Simulation summary

Formula	Symmetry	System	Theory	Remark	Result
Ti8AlS9	Cc	middle pair	r2SCAN+D3(BJ)	-	DOS within ~0.4 eV of EF 0.356 states/eV per atom
Ca4Ir4Ru3Au	P2/m	-	DFT-LDA	-	DOS within ~0.4 eV of EF 1.059 states/eV per atom
Fe₁₀ZrSi₂	C2/m	Nᵢ×, 26-atom host supercell	HSEsol	-	DOS within ~0.4 eV of EF 0.366 states/eV per atom; DOS spin polarization near EF -21.48 %; net spin magnetic moment per cell 52.79 Bohr magnetons; largest local magnetic moment (spin contribution) 3.087 Bohr magnetons
BiPu	Fm3̄m	La_Pu, on 1 of 16 sublattice sites	r²SCAN	-	DOS within ~0.4 eV of EF 1.225 states/eV per atom; DOS spin polarization near EF 93.65 %; net spin magnetic moment per cell 75.14 Bohr magnetons; largest local magnetic moment (spin contribution) 5.142 Bohr magnetons
Fe₅Mn₃	Pmm2	-	GGA-PBEsol	doubtful	DOS within ~0.4 eV of EF 1.182 states/eV per atom; isotropic shear modulus μ (Hill approximation) 185.8 GPa; polycrystalline Young's modulus (Hill) 458.9 GPa; largest local magnetic moment (spin contribution) 0.639 Bohr magnetons; polycrystalline Poisson's ratio ν (Hill average) 0.235; longitudinal acoustic velocity (polycrystalline average) 7.637 km/s
GaAl2B2P3N2	Imm2	-	TM	-	DOS within ~0.4 eV of EF 0.090 states/eV per atom
Ti₂ZrHf₃N₄	Cm	-	GGA-PBEsol	-	DOS within ~0.4 eV of EF 0.452 states/eV per atom; mixing energy relative to Zr₂TiN₂ and Hf₂TiN₂ in the C2/m structure -0.271 meV per atom
Zr₃MgN₄	I4/mmm	As_N (next to 2 Mg and 4 Zr), on 1 of 20 sublattice sites	DFT-LDA	-	DOS within ~0.4 eV of EF 0.223 states/eV per atom
Ga₂Co₂Ir₂FeMn	P4̄m2	Ti_Mn, on 1 of 4 sublattice sites	r²SCAN	-	DOS within ~0.4 eV of EF 0.345 states/eV per atom; DOS spin polarization near EF 20.99 %; net spin magnetic moment per cell 33.81 Bohr magnetons; largest local magnetic moment (spin contribution) 3.529 Bohr magnetons
purple plague (Al₂Au)	Fm3̄m	Sn_Au, on 1 of 16 sublattice sites	r2SCAN+rVV10	doubtful	DOS within ~0.4 eV of EF 0.279 states/eV per atom
Cu₃Sr₂Se₂O₂	I4/mmm	-	r2SCAN+SOC	doubtful: a missing or small moment may come from starting with too little spin, or none	DOS within ~0.4 eV of EF 0.274 states/eV per atom
Al₃CoTa₂	R3̄m	W_Ta, on 1 of 8 sublattice sites	r2SCAN+SOC	-	DOS within ~0.4 eV of EF 0.664 states/eV per atom
In₅IrCe	P4/mmm	-	rMS-RPBEl	-	DOS within ~0.4 eV of EF 0.749 states/eV per atom; DOS spin polarization near EF 44.48 %; largest local magnetic moment (spin contribution) 0.772 Bohr magnetons
Y5Zr3N8	R-3m	neutral Y vacancy (site 1 of 3), 32-atom cell	v2-sregTM	-	DOS within ~0.4 eV of EF 0.138 states/eV per atom
Ni₅Pt₃	C2/m	Ga_Pt (site 2 of 2), on 1 of 9 sublattice sites	HSE	doubtful: the cells may be in different spin or electronic states, so their differences needn't come from the stated change	DOS within ~0.4 eV of EF 0.297 states/eV per atom; DOS spin polarization near EF -16.17 %; net spin magnetic moment per cell 15.47 Bohr magnetons; largest local magnetic moment (spin contribution) 1.168 Bohr magnetons
InSr₂	P31m	-	OFR2	-	DOS within ~0.4 eV of EF 0.919 states/eV per atom
Co₃RhLa₂As₄	C222	-	r²SCAN	-	DOS within ~0.4 eV of EF 0.554 states/eV per atom; DOS spin polarization near EF -1.85 %; largest local magnetic moment (spin contribution) 1.405 Bohr magnetons
Heusler MnCo2Si	Fm-3m	Au substituting for Si, 12.5% Au	MS1	-	DOS within ~0.4 eV of EF 0.398 states/eV per atom; DOS spin polarization near EF 51.19 %; net spin magnetic moment per cell 37.21 Bohr magnetons; largest local magnetic moment (spin contribution) 3.081 Bohr magnetons
TiLaPO	P4/nmm	-	r²SCAN	-	DOS within ~0.4 eV of EF 0.458 states/eV per atom
MnCuSeTe	Cm	Cu_Mn×, 32-atom host supercell	SOGGA	-	DOS within ~0.4 eV of EF 0.557 states/eV per atom; DOS spin polarization near EF 7.28 %; net spin magnetic moment per cell 3.928 Bohr magnetons; largest local magnetic moment (spin contribution) 3.899 Bohr magnetons
Ni₈Y₃Mg	Cm	V_Y× (next to 12 Ni and 4 Y), 36-atom host supercell	BEEF-vdW	-	DOS within ~0.4 eV of EF 0.871 states/eV per atom
Ni4Ga3Ge	R3	neutral Ga-on-Ni antisite (next to 6 Ga, 1 Ge and 6 Ni), 32-atom cell	HSE	-	DOS within ~0.4 eV of EF 0.244 states/eV per atom
Al₃CuCo	R3m	-	r²SCAN	-	DOS within ~0.4 eV of EF 0.437 states/eV per atom; DOS spin polarization near EF -27.21 %; largest local magnetic moment (spin contribution) 1.716 Bohr magnetons
InZn₂Y₂	P4/mbm	Cᵢ×, 30-atom host supercell	r²SCAN	-	DOS within ~0.4 eV of EF 0.655 states/eV per atom